We ran HSE06 hybrid DFT on an interstitial N atom (N(i)) in Si-I (lowest-energy configuration for each charge state) and found that its ΔE^f (q = 0, hydrostatic, ΔV/V0 = -1.5%) is 40 meV, its ΔE^f (q = 0, hydrostatic, ΔV/V0 = +1.5%) is -40 meV, its change in defect formation energy at -2% biaxial strain in the (001) plane, most favorable orientation, charge state 0 is -312 meV, its change in defect formation energy at +2% biaxial strain in the (001) plane, most favorable orientation, charge state 0 is -252 meV, its strain-induced shift in formation energy for the lowest-energy defect orientation, uniaxial stress along [110], -1% strain, q = 0 is -142 meV and its strain-induced shift in formation energy for the lowest-energy defect orientation, uniaxial stress along [110], +1% strain, q = 0 is -62 meV.
We ran LAK on r²SCAN geometries on an O atom (bonded to 2 Ga and 1 Zn; 2.30 Å from the defect) at an O vacancy holding one H (charge +1; as H on metal; the missing O was bonded to 2 Ga and 1 Zn; nearest metals Ga at 1.7 Å, Zn at 1.8 Å, Ga at 2.1 Å, Zn at 3.6 Å and In at 3.6 Å) in a-InGaZnO4 (cooling rate 3 K/ps) (remark: such values missed their lab check; a learned potential made the glass; includes a lasting rearrangement of the glass; the sign means little, as η is near 1) and found that its electric quadrupole coupling constant C_Q of the O-17 nucleus is 5.84 MHz.
We ran HISS on Sb substituting for N (Sb(N)) in beta-Si3N4 (on N bonded to 3 Si at 1.74 Å on average, magnetization 0 μB per cell at charge 0 and 1 μB per cell at charge -1) (remark: it has rearranged away from the named sites; one charge is never the lowest (negative U); such values missed their lab check) and found that its emission linewidth at 0 K for hole capture by the -1 charge state is 0.75 eV.
When the aqueous cleavage of the Si-N bond of Si(OH)3-NHSiH3 (a cluster model of silicon nitride) by water (helped by F⁻) (3 further explicit waters, etchant at 1 mol/L, an alternative to the lowest path found, associative path) is calculated with PBE0-D3(BJ)/SMD//B3LYP-D4 (remark: this method missed its lab check; ωB97M-V's Si-N barriers are far below those from measured etch rates), the activation free energy at 25 °C (largest rise from the reactants or any earlier minimum) is 90.0 kJ/mol.